| Crystal | Symmetry | System | Method | Calculated band gap [eV] |
|---|---|---|---|---|
| orthorhombic ordered Zr0.75Ti0.25Se2 | Pmm2, no. 25 | two-dimensional structure, 1L nanosheet | DFT (LDA) | 0.27 |